Simulation summary

Calculations on CrSrO2 (P4/mmm, no. 123) (lattice fixed to that of SrCuO2) with optB88-vdW yield a net magnetic moment μ of 0.8 μ_B/atom.